1. rhombohedral HfZr3O8 (R-3m, rhombohedral): GGA-PBEsol formation energy from the elements -3.48 eV per atom